PBE0 run on Ti3SnO8 in C222, No. 21 finished: average volume per atom = 11.9 Å³ per atom
rVV10 run on AgCN in P6mm, No. 183 (remark: doubtful: it relaxed to a cell whose proportions differ from the given one's by over 8%) finished: CBM effective mass = 0.36 m_e
HSE06 run on In3As2Sb in P31m, No. 157 finished: calculated bandgap energy = 0.00 eV
PBEsol run on ε-Ti2N in P42/mnm, No. 136, biaxially strained by -3% in the (110) plane, cell otherwise fixed finished: lowest q = 0 optical phonon frequency ν_opt (minus sign if imaginary) = 53.80 cm^-1
HSE06 run on La2Mn2O3Te2 in I4/mmm, -2.4% biaxial strain in the (100) plane, other dimensions held finished: calculated bandgap energy = 2.08 eV
PET-OMat-S (machine-learned potential) run on half-Heusler MnCoTe, -1.5% strain applied along the [111] axis (remark: without LO-TO splitting) finished: highest optical phonon frequency at Γ = 238 cm^-1
PBEsol run on Y2SSe2 in Immm, No. 71, biaxial ε∥ = +1.5%, (100) plane finished: strain-induced change in total energy = 4.257 meV atom⁻¹, average of the two in-plane principal stresses (tension taken as positive) = 1.727 GPa
r²SCAN+SOC run on HfSeH2 in R3m, No. 160 finished: E_f = -0.87 eV/atom
r²SCAN+D4 run on ordered Hg0.2Zn0.8Te in R3m, No. 160, +3% strain applied along the [1-100] axis finished: strain-induced change in total energy = 4.844 meV atom⁻¹, uniaxial stress σ (positive in tension) = 1.773 GPa
LDA run on SnSe3 in P4/mmm (remark: doubtful) finished: lowest q = 0 optical phonon frequency ν_opt (minus sign if imaginary) = 56.73 cm^-1
HSE06 run on Al4BNP4 in R3m, No. 160 (remark: doubtful) finished: CBM effective mass = 0.27 m_e
r2SCAN run on CsSr2F5 in I4/mmm, No. 139 finished: ρ = 4.213 g/cc, nearest-neighbor distance averaged over all atoms = 2.471 Å, unit-cell edge length a = 4.718 Å, c lattice constant = 14.27 Å, average nearest-neighbor distance at the 5-coordinate Sr site = 2.366 Å